DFT results

RPBE//rev-vdW-DF2 predicts that the reaction Ni(CH2CHCH2)(Cp)* → Ni(Cp)* + CH2CHCH2* on Si-terminated NiSi2(111) precovered with 7.8 Cl per nm² (1.15 nm² cell) (remark: the surface itself rearranges; the layer rearranges into a higher form than its reference, and a lower one may exist) has an activation energy from the adsorbed reactant of 2.79 eV and a TS energy vs. gas-phase reactant of 2.77 eV.